Calculated properties

| formula | space group | system | method | remark | result |
|---|---|---|---|---|---|
| monoclinic ZrO₂ | - | substitutional Be impurity at the Zr site, charge -1, spin 1/2, about C1 symmetry, nucleus: Zr with 7 O at 2.03 to 2.29 Å, 4.25 Å from the atom with the most spin | DD-PBE0 on HSE06 geometries | this charge is never the stable one; the isotropic part lacks core polarization | ⁹¹Zr dipolar hyperfine term T (A∥ = a_iso + 2T) -5.67 MHz |
| zinc-blende BP | #216 | Pd in an interstitial position, optimal growth conditions for doping, Pd at -0.45 eV on a chemical-potential scale where the pure element is 0 | r2SCAN with HSE06 band edges | a lower state may be missing; not checked against measurements | formation energy in the +1 charge state with the Fermi level at the valence band maximum 5.79 eV; formation energy in the 0 charge state with the Fermi level at the valence band maximum 6.17 eV; formation energy (E_F = E_g/2) 6.17 eV |